crystal & space group & theory & remark & result \\
\hline
PdCd$_{6}$O$_{8}$ & Fm-3m, #225 & r²SCAN & - & V/N 13.5 Å³/atom \\
AsP$_{3}$ & Cm, #8 & r2SCAN+rVV10 & - & electron effective mass along [010] 0.20 m_0; effective electron mass at 2° to the c direction 0.23 m_0; CB effective mass m$_{e}$* at 2° from the a* direction 0.54 m_0 \\
PtK$_{2}$P$_{2}$ & Cmcm, #63 & r2SCAN+rVV10 shifted to the HSE06 gap & - & refractive index along the a axis at 589 nm 2.96; RI at 589 nm (along b) 3.48; refractive index along the c axis at 589 nm 3.85 \\
Mn$_{5}$P$_{4}$ & I4/m, #87 & r²SCAN & - & modulus of rigidity 46.0 GPa; Young's modulus 102 GPa; Poisson's ratio σ 0.11; crystallographic density D$_{x}$ 4.84 g/cm3; hydrostatic bulk modulus 43.6 GPa; universal anisotropic index 0.73 \\
MnZn$_{3}$Se$_{4}$ & P-43m, #215 & r²SCAN & - & zinc 3d occupation number per atom 10; mean energy of the filled zinc 3d states measured from the valence band edge -6.60 eV; manganese 3d occupation number per atom 5.3; mean energy of the filled manganese 3d states measured from the valence band edge -2.63 eV; selenium 4p occupation number per atom 5.2; mean energy of the filled selenium 4p states measured from the valence band edge -2.65 eV \\
Au$_{6}$AgPt & P4/mmm, #123 & r²SCAN & - & C$_{11}$ 207 GPa; C$_{12}$ 127 GPa; C$_{13}$ 147 GPa; C$_{33}$ 180 GPa; C$_{44}$ 37.9 GPa; C$_{66}$ 14.7 GPa \\
Co$_{3}$Y$_{2}$Si$_{5}$ & C2/c, #15 & r²SCAN & - & maximum integrated spin magnetization within an atomic sphere 0.64 Bohr magnetons \\
Ga$_{6}$Mg$_{2}$Sr & Immm, #71 & r²SCAN & metallic, and in good metals electrons carry most of the heat & B/G 1.50; longitudinal elastic wave velocity (v$_{l}$) 4.59 km/s; sound velocity v$_{T}$ (shear mode) 2.73 km/s; average sound velocity 3.02 km/s; Debye temperature T$_{D}$ 327 K; lower limit of lattice thermal conductivity 0.74 W m⁻¹ K⁻¹ \\
PtCsH$_{2}$F$_{8}$ & P-1, #2 & HSE06 & - & computed VBM–CBM gap 1.78 eV \\
Sc2RuPdGa4 & Amm2 & r²SCAN & - & V/N 16.7 Å³/atom \\
YLaS$_{3}$ & P2$_{1}$/m, #11 & r²SCAN & - & modulus of rigidity 37.1 GPa; Young's modulus 96.0 GPa; Poisson's ratio σ 0.29; crystallographic density D$_{x}$ 4.49 g/cm3; hydrostatic bulk modulus 77.0 GPa; universal anisotropic index 0.15 \\
TiRhMnS$_{4}$ & Cm, #8 & r2SCAN + spin-orbit coupling & - & magnetocrystalline anisotropy K 0.079 MJ/m³; magnetocrystalline anisotropy energy 0.060 meV per magnetic atom; anisotropy field 0.51 T; magnetic hardness parameter κ 0.81; upper bound on (BH)_max 30 kJ/m³; magnetic polarization J (spin only) 0.39 T \\